Q: What does DD-RSH-CAM give for O vacancy in Ca2(C2O4)Cl2·2H2O (C2/m) (site 4h at 0 0.19 0.5)?
A: The transition level ε(0/2+) measured from the VBM is 2.92 eV and the transition level ε(0/2+) measured down from the CBM is 4.73 eV.

Q: What does DFT-r2SCAN give for a substitutional Sn impurity next to a substitutional Mg impurity in diamond (carbon)?
A: The transition level ε(+/2+) measured from the VBM is -0.25 eV, the transition level ε(0/+) measured from the VBM is 0.51 eV, the transition level ε(-/0) measured from the VBM is 4.09 eV and the transition level ε(2-/-) measured from the VBM is 4.65 eV.

Q: What does DFT-HSE06 give for P on S's site in KCuS (Pnma)?
A: The transition level ε(-/0) measured from the VBM is 1.64 eV and the transition level ε(-/0) measured down from the CBM is 1.30 eV.

Q: What does r2SCAN with HSE06 band edges give for Li on Mg's site in Mg2SnS4 (Pnma) (site 4c at 0.23 0.25 0.5) (remark: further charges may be stable)?
A: The transition level ε(-/+) measured from the VBM is 0.79 eV and the transition level ε(-/+) measured down from the CBM is 2.45 eV.

Q: What does r2SCAN with HSE06 band edges give for a Ga vacancy in Al1 Ga1 N2 (I-42d)?
A: The transition level ε(3-/2-) measured from the VBM is 3.16 eV and the transition level ε(3-/2-) measured down from the CBM is 1.07 eV.

Q: What does r2SCAN with HSE06 band edges give for C on P's site in Ga2SbP (I-42d)?
A: The transition level ε(-/0) measured from the VBM is 0.03 eV and the transition level ε(-/0) measured down from the CBM is 1.57 eV.

Task: estimate the DFT-HSE06 result for a S dopant on a C site in boron carbide (Cm) (2a (0.2, 0, 0.99)).
Answer: transition level ε(0/2+) measured from the VBM 1.86 eV, transition level ε(0/2+) measured down from the CBM 1.93 eV, transition level ε(-/0) measured from the VBM 3.09 eV, transition level ε(-/0) measured down from the CBM 0.70 eV, transition level ε(2-/-) measured from the VBM 3.27 eV and transition level ε(2-/-) measured down from the CBM 0.52 eV

Q: What does DFT-HSE06 give for Si on Ga's site in KGaH4 (Pnma)?
A: The transition level ε(-/+) measured from the VBM is 4.61 eV and the transition level ε(-/+) measured down from the CBM is 1.63 eV.

Q: What does DFT-HSE06 give for a N dopant on an O site in collinsite (Ca2Mg(PO4)2·2H2O) (2i position, fractional coordinates 0.07, 0.95, 0.28)?
A: The transition level ε(0/+) measured from the VBM is 1.91 eV, the transition level ε(0/+) measured down from the CBM is 5.56 eV, the transition level ε(-/0) measured from the VBM is 2.98 eV and the transition level ε(-/0) measured down from the CBM is 4.50 eV.

Task: estimate the DFT-HSE06 result for a Zn vacancy in In2 Se6 Zn3 (R3) (remark: further charges may be stable).
Answer: transition level ε(0/2+) measured from the VBM 0.02 eV, transition level ε(0/2+) measured down from the CBM 1.86 eV, transition level ε(-/0) measured from the VBM 1.03 eV, transition level ε(-/0) measured down from the CBM 0.85 eV, transition level ε(2-/-) measured from the VBM 1.36 eV and transition level ε(2-/-) measured down from the CBM 0.53 eV

Q: What does PBE0 give for a Ga dopant on an Al site next to a Ca dopant on an Al site in corundum (alumina)?
A: The transition level ε(+/2+) measured from the VBM is 0.70 eV, the transition level ε(0/+) measured from the VBM is 1.00 eV and the transition level ε(-/0) measured from the VBM is 1.42 eV.

Q: What does r2SCAN with HSE06 band edges give for O vacancy in BaMg(CO3)2 (R-3)?
A: The transition level ε(+/2+) measured from the VBM is 2.05 eV, the transition level ε(+/2+) measured down from the CBM is 4.20 eV, the transition level ε(0/+) measured from the VBM is 2.53 eV, the transition level ε(0/+) measured down from the CBM is 3.73 eV, the transition level ε(-/0) measured from the VBM is 5.48 eV and the transition level ε(-/0) measured down from the CBM is 0.77 eV.

Task: estimate the DFT-HSE06 result for a vacancy of O next to a vacancy of O in cubic Sc2O3 (Ia-3).
Answer: transition level ε(3+/4+) measured from the VBM 3.00 eV, transition level ε(3+/4+) measured down from the CBM 2.69 eV, transition level ε(2+/3+) measured from the VBM 3.16 eV, transition level ε(2+/3+) measured down from the CBM 2.53 eV, transition level ε(+/2+) measured from the VBM 3.77 eV and transition level ε(+/2+) measured down from the CBM 1.93 eV

Q: What does DFT-HSE06 give for a N dopant on a Ge site in Ge1 In2 Se1 (I-42d) (remark: further charges may be stable)?
A: The transition level ε(0/+) measured from the VBM is 0.49 eV and the transition level ε(0/+) measured down from the CBM is 0.00 eV.

Task: estimate the DD-RSH-CAM result for a Be dopant on an Al site in Al1 Cl6 I1 (P2_1) (remark: further charges may be stable).
Answer: transition level ε(-/0) measured from the VBM 2.15 eV and transition level ε(-/0) measured down from the CBM 2.87 eV

Task: estimate the DFT-HSE06 result for a S dopant on a F site in Ba3 C1 F7 O3 Sc1 (Cmcm) (Wyck. 16h, x/a = 0.12, y/b = 0.24, z/c = 0.5) (remark: further charges may be stable).
Answer: transition level ε(-/0) measured from the VBM 2.74 eV and transition level ε(-/0) measured down from the CBM 4.41 eV